Compound & Symmetry & Case & Theory & d_min(Ga–Si), q = 0 [Å] & Δr(Ga) from the lattice site, q = 0 [Å] \\
\hline
ordered Ge₀.₂₅Si₀.₇₅ & P4̄m2, no. 115 & Ga incorporated on the Ge sublattice (Ga(Ge)), an ordered alloy & DFT-HSE06 & 2.38 & 0.03 \\